one-third dissociated H<sub>2</sub>S monolayer on zinc-blende ZnS(110) (one molecule per surface Zn, fragments SH and H), band of the bend of SH bonded to Zn (one mode per cell) at the reacting site before the step S-H* + MoO2Cl2 → S-MoO2Cl* + HCl, 1.2 nm² surface cell | rev-vdW-DF2 (remark: not checked against measurements) | surface-normal component of the infrared intensity per cell: 3.0 km/mol
clean Mo(110) surface, band of the Mo-F stretch of F bonded to Mo and W (one mode per cell) at the reacting site before the step WF4* → WF3* + F* (earlier: WF6 dissociates at its bond to F, then the fragment gives F to the face), 1.1 nm² surface cell | rev-vdW-DF2 (remark: not checked against measurements) | surface-normal component of the infrared intensity per cell: 1.9 km/mol